First-principles data

Calculations on Al3TiO6 (R3) with BLYP (remark: doubtful: it includes the strain energy of another functional's geometry) yield an enthalpy of mixing ΔH_mix from the R-3c end members Al2O3 and Ti2O3 of 80.66 meV atom⁻¹.